DFT results

r2SCAN+rVV10 run on sodium manganese arsenide (NaMnAs) in P4/nmm finished: hole mass in the heaviest direction = 10.54 mₑ, holes' distance to the next band at their edge = 0.00 eV, electrons' least distance to the next band, among the states near their edge = 0.00 eV, holes' least distance to the next band, among the states near their edge = 0.00 eV
r2SCAN+rVV10 run on copper(I) iodide in Cmcm finished: hole mass in the heaviest direction = 4.29 mₑ, holes' distance to the next band at their edge = 0.98 eV, electrons' least distance to the next band, among the states near their edge = 0.34 eV, holes' least distance to the next band, among the states near their edge = 0.70 eV; vs experimental value: CuI (γ, F-43m): hole mass 1.4 m_e